MgIn14RuO24 (space group C2) by r2SCAN meta-GGA => bulk modulus 167 GPa
sillimanite (Al2SiO5) (space group Pnma) by r2SCAN meta-GGA => bulk modulus 174 GPa [measured: bulk modulus = 171 GPa (sillimanite, with K' = 4)]